Computed values

rhombohedral PbSnSTe (No. 160) / PET-OMAD-S (machine-learned potential) / ΔHf -0.40 eV/atom
Ti2SiGe (C2/m) / DFT-PBEsol / mean density of states in a window of roughly ±0.2 eV centred on EF 0.522 states/eV per atom
Pb4TeSe3 (Pm-3m) / DFT-PBE / average volume per atom 31.5 Å³/atom
tetragonal GdYN2(110) slab (No. 123), 9.8 Å film / DFT-PBEsol / mean density of states in a window of roughly ±0.2 eV centred on EF 0.016 states/eV per atom / highest spin magnetic moment among all atomic sites 6.784 Bohr magnetons
GaAlAsSb (P3m1) / DFT (LDA) / bulk modulus 65 GPa
alpha-titanium trichloride (No. 148), two-dimensional crystal, 1 layer / rev-vdW-DF2 / cleavage energy Ecl 0.23 J m⁻²
monoclinic Hf2N2O(001) slab (No. 15), 4.8 Å film / DFT-r2SCAN / surface formation energy 2.27 J m⁻²
orthorhombic LaNiZnSi (No. 65) / MACE-MPA-0 (machine-learned potential) / ΔHf -0.61 eV/atom
rhombohedral yttrium monochloride (No. 166) / rev-vdW-DF2 / ΔHf -1.60 eV/atom
hexagonal NaHg2(10-10) slab (No. 191), 13.4 Å film / PET-OMat-S (machine-learned potential) / surface formation energy 0.32 J m⁻²
monoclinic MgCdZnO3 (No. 11), Cu_Cd, 1 in 4 / DFT (LDA) / calculated maximum gap around the Fermi energy 0.292 eV / calculated ε(lowest unoccupied) − ε(highest occupied) 0.292 eV
trigonal MnFeNi (No. 156) / DFT-PBE (remark: doubtful: it includes the strain energy of another functional's geometry) / ΔHf 0.09 eV/atom
monoclinic Cs2SnBrCl2I3 (No. 8) / DFT-r2SCAN (remark: doubtful: it includes the strain energy of another functional's geometry) / ΔHf -1.45 eV/atom
tetragonal zirconium dihydride, B_i (q = 0), 24-atom cell, H-rich / DFT-PBEsol / formation energy E_f 1.71 eV
monoclinic Mg17Tl6Al6 (No. 5), V_Mg (q = 0) (site 7 of 9), 29-atom cell / DFT (LDA) / mean radial shift ⟨Δr⟩ of the defect's first neighbours (negative if inward) -0.194 Å / max. displacement of host atoms 2.507 Å
zinc thiogallate, (101) thin film, about 9 Å thick (on the ordered crystal's own axes), with Te for the outermost S / HSE06@PBE / ionization energy 5.98 eV
tetragonal RuCuAl4 (No. 123), C_i (q = 0), 24-atom cell / AM05 / mean density of states in a window of roughly ±0.4 eV centred on EF 0.336 states/eV per atom
tetragonal Mg2SnSiN4(100) slab (No. 82), 7.1 Å film / PW91 (remark: doubtful: it includes the strain energy of another functional's geometry) / surface formation energy 2.81 J m⁻²
hexagonal La2AgCuSi2 (No. 187) / MACE-MPA-0 (machine-learned potential) / lowest zone-center optical phonon frequency (negative if imaginary) 66.05 cm-1
tetragonal CaMn2Ge2(100) slab (No. 139), 5.9 Å film / DFT-PBE / mean density of states in a window of roughly ±0.2 eV centred on EF 0.667 states/eV per atom / spin polarization around the Fermi energy -27.14 % / highest spin magnetic moment among all atomic sites 3.213 Bohr magnetons
trigonal Si2GeSn (No. 156) / DFT-PBE / lattice parameter a 4.093 Å / c 6.820 Å
SnSSe (P21/m) / PBE+D3(BJ) / effective mass of electrons 0.30 m_e
monoclinic PdNiSi (No. 8), As_Si (next to 4 Ni and 5 Pd), 1 in 9 / DFT-r2SCAN (remark: doubtful: it includes the strain energy of another functional's geometry) / substitution energy E_sub 0.98 eV
rhombohedral Ni3PSn2Cl (No. 160), V_Sn (q = 0) (7-fold site), 28-atom cell / DFT-PBE / mean density of states in a window of roughly ±0.4 eV centred on EF 0.559 states/eV per atom
Suzuki-type Na6MnCl8, V_Cl (q = 0) (5-fold site), 30-atom cell, from the pure elements / DFT-PBE (remark: doubtful: it includes the strain energy of another functional's geometry) / formation energy E_f 4.31 eV
rhombohedral BaSrF4 (No. 166), K_Ba, 1 in 4 / DFT-PBE / calculated maximum gap around the Fermi energy 6.674 eV / calculated ε(lowest unoccupied) − ε(highest occupied) 0.000 eV
ZrSiO4, (001) film, about 8 Å thick / DFT (LDA) / ionization energy 7.72 eV
rhombohedral CdSnPAs (No. 160) / DFT-PBEsol / lattice parameter a 4.238 Å / c 20.59 Å / density ρ 5.244 g/cm^3 / mean NN distance 2.530 Å / smallest interatomic separation 2.462 Å
hexagonal NbWS2Se2 (No. 187), Sb_Nb, 1 in 4 / PBE+D3(BJ) / lattice parameter a 3.238 Å / c 12.99 Å / mean distance between the dopant and its 6 nearest neighbours 2.824 Å / change in average atomic volume 2.960 %
GaAlN2 (P3m1), (11-20) surface, 6.3 Å film / DFT-PBEsol / ionization energy 5.91 eV
rhombohedral SnZnSe2 (No. 160), Bi_Se (next to 3 Sn), 1 in 14 / MACE-MPA-0 (machine-learned potential) (remark: doubtful: it includes the strain energy of another functional's geometry) / substitution energy E_sub 0.93 eV
trigonal Ga4TeSe2S (No. 156) / r2SCAN+D3(BJ) / calculated maximum gap around the Fermi energy 0.809 eV / calculated ε(lowest unoccupied) − ε(highest occupied) 0.809 eV